[SevenNet-l3i5 (machine-learned potential)] TiMoN2(11-20) slab in P-6m2, #187, film thickness 7.1 Å: surface energy = 2.01 J m-2
[r2SCAN meta-GGA] Ta4InTe4Se4 in F-43m, (001) surface, 16.5 Å film: surface energy = 0.18 J m-2
[PET-OMat-S (machine-learned potential)] Au4Ag(10-11) slab in R-3m, #166, film thickness 7.6 Å: surface energy = 0.80 J m-2
[WC] D022 VNi3(100) slab, film thickness 5.3 Å (remark: doubtful: it includes the strain energy of another functional's geometry): surface energy = 3.36 J m-2
[DFT (PBE)] BiSb in R3m, (11-20) surface, 6.7 Å film: surface energy = 0.40 J m-2
[DFT (PBE)] CrVO4 in I41md, (110) surface, 4.6 Å film: surface energy = 0.54 J m-2
[DFT (PBEsol)] PtAu(11-20) slab in R-3m, #166, film thickness 5.6 Å: surface energy = 1.84 J m-2
[DFT (PBE)] TiNbGe2Si2(100) slab in C2, #5, film thickness 4.3 Å: surface energy = 1.33 J m-2
[DFT (PBEsol)] theta-tantalum nitride(11-20) slab, film thickness 10.2 Å: surface energy = 3.46 J m-2
[PET-OMat-S+D3(BJ) (machine-learned potential)] ordered Hg0.5Cd0.5S(10-10) slab in P6_3mc, #186, film thickness 3.6 Å: surface energy = 0.37 J m-2
[r2SCAN meta-GGA] ordered GaP0.2As0.8(11-20) slab in R3m, #160, film thickness 8.1 Å (remark: doubtful: it includes the strain energy of another functional's geometry): surface energy = 0.73 J m-2
[PET-OMAD-S (machine-learned potential)] ZrSnS4(110) slab in Imma, #74, film thickness 10.3 Å: surface energy = 0.43 J m-2
[DFT (PBE)] NiCu3(110) slab in Pmmm, #47, film thickness 8.3 Å: surface energy = 1.45 J m-2
[SCAN] Ga3AsSb2(100) slab in I-4m2, #119, film thickness 10.6 Å (remark: doubtful: it includes the strain energy of another functional's geometry): surface energy = 0.61 J m-2
[WC] ordered K0.8Na0.2Cl(11-20) slab in R-3m, #166, film thickness 4.4 Å: surface energy = 0.28 J m-2
[DFT (PBE)] W2MoSi6 in C2/m, (001) surface, 13.4 Å film: surface energy = 2.72 J m-2
[DFT-LDA] rock-salt cesium chloride(001) slab, film thickness 3.5 Å (remark: doubtful: it includes the strain energy of another functional's geometry): surface energy = 0.22 J m-2
[EAM (force field)] iron(111) slab in Fm-3m, #225, film thickness 13.8 Å: surface energy = 2.16 J m-2; vs expt.: Fe (Im-3m): mean surface energy = 1.95 J/m² (in ultra high vacuum or helium)
[DFT (PBEsol)] ordered In0.25Ga0.75As0.75Sb0.25(010) slab in Cm, #8, film thickness 10.4 Å: surface energy = 0.55 J m-2
[PET-MAD-S 1.6+D3(BJ) (machine-learned potential)] Na2PdC2 in P-3m1, (11-20) surface, 8.9 Å film: surface energy = 0.62 J m-2
[DFT (PBE)] ordered Ta0.5Nb0.5Ru(110) slab in P4/mmm, #123, film thickness 6.5 Å: surface energy = 2.35 J m-2
[EAM (force field)] TaNiAl2 in I-4m2, (100) surface, 5.6 Å film: surface energy = 1.29 J m-2
[vdW-DF-C09] chalcopyrite AgGaSe2 in I-42d, (110) surface, 6.3 Å film: surface energy = 0.46 J m-2
[DFT (PBE)] monoclinic copper(II) fluoride(001) slab, film thickness 11.7 Å: surface energy = 0.53 J m-2